Electron transport in β-calcium tetraborate was studied in r2SCAN + spin-orbit coupling, where its thermopower at 600 K for a doping level of 1e+18 cm⁻³ equals -691 uV/K, its thermopower at 600 K for a doping level of 1e+19 cm⁻³ equals -493 uV/K, its thermopower at 600 K for a doping level of 1e+20 cm⁻³ equals -298 uV/K and its thermopower at 600 K for a doping level of 1e+21 cm⁻³ equals -125 uV/K.